Calculated properties

At the rev-vdW-DF2 with HSE06 band edges level, substitutional N on the F site in tetragonal MgF2 (chemical potentials referenced to the elemental phases) (remark: not checked against measurements) shows a formation energy (EF = Eg/2) of 8.68 eV and a lowest-formation-energy charge state at midgap of 0.00 e.

According to r2SCAN+rVV10, AlN(10-10), with one OH on each top Al and one H on each top N, after adsorbing 1.1 HCl per nm² (surface area of 0.93 nm² per cell) (remark: from a provisional projection; the starting surface has a lower form) has a mean ICOHP of the intact Al–N back bonds before modification, for surface Al bonded to 1 Cl of the added atoms of -5.43 eV and a mean ICOHP of the intact Al–N back bonds after modification, for surface Al bonded to 1 added Cl of -5.53 eV.

At the r²SCAN level, the vacancy-vacancy pair (V(O)–V(Ti)) in rutile TiO2 in P4_2/mnm, no. 136 (charge -2, atom: O with 3 Ti at 1.77 to 2.05 Å, 4.0 Å from the defect) shows a ground-state Bader charge of O of -1.15 e and a change in O Bader charge relative to the perfect crystal of 0.02 e.

According to RPBE ΔSCF on r2SCAN+rVV10 geometries, a surface Cu atom (bonded to 9 Cu, and to Mo of the adsorbate; 0.2 Å below the adsorbate-free surface's top heavy atom) beside intact adsorbed MoO2Cl2 on bare Cu(111) (coverage 1.14 per nm²) (remark: its lab check passed, but had no case like this; partly dissociated, with a bond stretched by over 18%; at best metastable, as a reacted form is lower) has a Cu 2p3/2 binding energy (referenced to the Fermi level, calibrated to one measured line) of 933.04 eV and a Cu 2p3/2 BE shift from the substrate signal of 0.23 eV.

According to rev-vdW-DF2, Co(tmeda) adsorbed on Si-terminated CoSi2(111) precovered with 2.7 Co per nm² (1.12 nm² cell, tmeda: tetramethylethylenediamine) has a shortest Co–Si bond length between adsorbate and surface of 2.25 Å, a nearest-neighbour distance from adsorbate Co to surface Co of 2.56 Å, a shortest N–Co bond length between adsorbate and surface of 2.10 Å, a d_Co–N of the adsorbed species of 2.10 Å, a r_max(C–N), adsorbate-internal bonds of 1.50 Å and a C–C bond length in the adsorbate of 1.53 Å.

At the scalar-relativistic r2SCAN level, a two-atom system of uncharged Nb and W in free space (most stable electronic state found) shows a highest occupied molecular orbital (HOMO) energy at r = 1.4 Å of -3.30 eV, a highest occupied molecular orbital (HOMO) energy at r = 1.5 Å of -3.58 eV, a highest occupied molecular orbital (HOMO) energy at r = 1.6 Å of -3.91 eV, a highest occupied molecular orbital (HOMO) energy at r = 1.8 Å of -4.19 eV and a highest occupied molecular orbital (HOMO) energy at r = 2 Å of -4.11 eV.

At the r²SCAN level, an O vacancy holding one H (charge -1; with two electrons trapped on metals) in InGaZnO4 in the amorphous phase (remark: not checked against measurements; a learned potential made the glass; without the cell's charged background, about 0.2 eV higher per unit of positive charge; with the core hole its sign may differ; some sites may ionize in a larger cell; some sites aren't minima in HSE06; some sites include a lasting rearrangement of the glass; most sites are probably less stable than at charge +1) shows an initial-state O 1s binding energy shift (averaged over O atoms within 4 Å of the defect, relative to the same atoms in the defect-free structure, mean of 47 sites) of -0.04 eV, an initial-state O 1s core-electron binding energy shift (ΔCEBE) from the same atoms in the defect-free host, averaged over O within 4 Å of the defect, minimum of 47 sites sampled of -0.29 eV and an initial-state O 1s core-level shift (CLS) in binding energy, averaged over O within a 4 Å radius of the defect versus the same atoms in the pristine host, highest among 47 defect sites of 0.15 eV.

According to HSE06 on r2SCAN geometries, an O atom (bonded to 2 Ga; 3.90 Å from the defect) at an O vacancy holding two H (charge 0; as two H on metals; the missing O was bonded to 2 Ga and 2 Zn; nearest metals Zn at 1.8 Å, Ga at 2.0 Å, Ga at 2.1 Å, Zn at 2.3 Å and Ga at 3.3 Å) in amorphous Ga-Zn mixed oxide with a molar Ga-to-Zn ratio of 5:1 (remark: such values missed their lab check; a learned potential made the glass) has a ¹⁷O quadrupole coupling constant (C_Q) of 5.96 MHz.

According to r²SCAN, O interstitial at the asymmetric 64° (8 -9 1 12)/(3 2 -5 -18) grain boundary in hcp Ru (159 sites prescreened with a machine-learned potential, this one at rank 64 from the most stable, 0.8 solute atoms per square nanometre) (remark: not checked against measurements) has a segregation energy relative to the most stable bulk Ru site (negative = bound) of -1.44 eV.

According to HSE06 on r2SCAN geometries, an O atom (neighbours Ga at 1.86 Å (which has 4 O), Ga at 1.98 Å (4 O), Zn at 2.06 Å (4 O), Zn at 2.08 Å (4 O); 3.01 Å from the defect) at an O vacancy (charge 0; the missing O was bonded to 2 Ga and 1 Zn; nearest metals Ga at 1.3 Å, Ga at 1.7 Å, Zn at 2.3 Å, Ga at 3.1 Å and Zn at 3.1 Å) in amorphous oxide with a metal composition of In:Ga:Zn = 1:3:6 (remark: such values missed their lab check; a learned potential made the glass) has a ¹⁷O quadrupole coupling constant (C_Q) of -3.48 MHz and an EFG tensor asymmetry of 0.20.

According to LDA on r2SCAN+rVV10 geometries, a free-standing (001) film of 6 cation layers cut from polar orthorhombic (Pca21) Hf0.5Zr0.5O2 (polar axis c, Hf and Zr in alternate planes, with 1 H2O taken up on each face per 26 Å² cell, faces named by its polarization as cut) (remark: the same calculation in r2SCAN+rVV10 missed its lab check; the film left that phase as it relaxed, and what it became depends on the search; rough, as the bare film leaves this phase) has an average adsorption energy E_ads per H2O molecule, referenced to the clean slab (negative if favourable) of -2.267 eV.

According to rev-vdW-DF2//r2SCAN+rVV10, B2H6 adsorbed on Si(110)-(1×1)-H with monolayer H termination of the top Si atoms (non-dissociative adsorption, θ = 0.80 nm⁻²) (remark: not checked against measurements) has an E_slab+ads − E_slab − E_ads,free of -0.20 eV.

According to PBEsol on HSE06 geometries, a B vacancy in zincblende BN (charge -2, spin 1/2, about C3v symmetry, nucleus: N with 3 B at 1.52 Å, with the most spin) (remark: not a gapped ground state in this method) has an isotropic ¹⁴N hfcc of 31.7 MHz, an axial part b of the ¹⁴N hyperfine interaction (A∥ = a_iso + 2b) of 22.8 MHz, a ¹⁴N nuclear quadrupole coupling constant of 0.33 MHz and an atomic spin population (Voronoi partitioning) of 0.433 electrons.

According to rev-vdW-DF2//r2SCAN+rVV10, the ligand transfer F* + AlCl(CH3)2 → Cl* + AlF(CH3)2, which hands Cl to a top Hf atom (originally bonded to 5 F and 3 O; already with 1 Cl in place of as many F) on fluorinated (-111) surface of monoclinic HfO2 with 18.3 F atoms per nm² (surface area of 1.31 nm² per cell) (remark: not checked against measurements; the ligand ends on another atom; the starting surface has a lower form; the surface is metastable, as it has a lower form) has a ΔEr from isolated reactants to desorbed products of 0.07 eV and an energy of the desorbed gaseous product relative to its adsorbed state of 0.64 eV.

At the r2SCAN+rVV10//rev-vdW-DF2 level, H atom adsorbed on Mo(110) at a (CH3)3CN precoverage of 1.7 nm⁻² (in-plane cell area 1.75 nm²) (remark: the same calculation in rev-vdW-DF2 missed its lab check on clean surfaces) shows a formation energy referenced to gas-phase H2 of -0.88 eV.

According to CCSD(T)//ωB97X-D3(BJ), the gas-phase dissociation LuMe3 → LuMe2 + CH3 (remark: not checked against measurements) has a 0 K bond dissociation energy of 2.79 eV.

According to r2SCAN with semicore states, an O atom (bonded to 2 In and 1 Ga at 1.84 to 2.18 Å) in amorphous In-Ga mixed oxide with a molar In-to-Ga ratio of 3:1 (melt-quench model no. 3, without defects) (remark: such values missed their lab check; a learned potential made the glass) has a ¹⁷O quadrupole coupling constant (C_Q) of 4.59 MHz.

According to HSE, one N atom replacing one O atom in amorphous In-Zn oxide (In:Zn atomic ratio 2:1) (on a fourfold-coordinated O site with Zn (2.07, 2.10 Å) and In (2.17, 2.32 Å) neighbors in the defect-free host) (remark: a learned potential made the glass; not checked against measurements, and a related check on crystals missed; the RPA puts such levels lower in energy; one site in one model) has an E_CBM - E(+/-) of 0.37 eV.

At the r2SCAN+rVV10 level, MoF6 adsorbed on W(110), with half a layer of O in threefold hollows (2×1) (coverage 0.88 per nm², reacted: split into MoF5 (on O and W) and F (on W), 1 Mo-F bond opened) (remark: not checked against measurements; other products may be lower) shows a reactive adsorption energy relative to the gas-phase molecule (negative = exothermic) of -2.01 eV.

According to r2SCAN-D4/SMD//B3LYP-D4, the hydrolytic scission of the Si–Si bond of the silicon model cluster Si(OH)3-SiH3 in water with assistance from ethylenediamine (EDA) (microsolvated by 3 extra waters, 1 mol/L etchant, associative route) (remark: this method missed its lab check; the change with temperature is unreliable) has a common logarithm of the transition-state theory (TST) rate per bond per second in 1 molar etchant at 80 °C of 5.2.

At the HISS level, an O vacancy capturing one H in amorphous Ga-Zn-O (Ga:Zn = 2:1) (mean value over the sites) (remark: a learned potential made the glass; not checked against measurements) shows a lowest single-hop barrier from metal-bound H to hydroxyl, charge state +1 of 1.61 eV and a lowest barrier for a single H hop between metal atoms, charge state +1 of 2.03 eV.

At the r2SCAN+rVV10 level, the reaction Mo(CO)3(cht·H)* + H2 → MoH(CO)3* + cht·H2 on amorphous SiO2 with 4.1 OH per nm², carrying the product of O-H* + Mo(cht)(CO)3 → O-Mo(CO)3(cht·H)* (1.45 nm² cell) (remark: not checked against measurements; one patch of a glass that a learned potential made; the slab has a lower form) shows a barrier height measured from the adsorbed state of 1.17 eV, a ΔETS (vs. separated reactants) of 1.01 eV, an energy of the adsorbed products relative to the separated reactants of 0.07 eV, an overall energy change of reaction from isolated reactants to isolated products of 1.24 eV, an overall reaction energy, separated reactants to separated products (annealed surface) of 0.92 eV and an energy cost of desorbing the volatile by-product of 1.17 eV.

According to r2SCAN+rVV10, Ni_5/β-Si3N4(0001) (bare surface) (minimum-energy surface-parallel geometry) (remark: the surface is metastable, as it has a lower form) has a shortest Ni-Ni internuclear distance in the cluster of 2.38 Å, a d_min(N_surf) of 1.89 Å, a total Bader charge of the cluster of 1.51 e, a μ_spin(cluster), Hirshfeld of 3.4 Bohr magnetons and a cluster–support adhesion energy, E_adh (gas-phase cluster fixed in the adsorbed geometry as reference, positive for binding) of 15.58 eV.

At the BEEF-vdW on rescaled rev-vdW-DF2 geometries level, outward diffusion of C at the Si-terminated C54-TiSi2(111) surface (axes a < b < c, 1.5 C atoms/nm², from its most stable site 2.15 to 4.3 Å deep to that up to 2.15 Å deep) (remark: not checked against measurements; the clean surface is partly reconstructed) shows an effective barrier for the overall process, ZPE not included of 0.48 eV.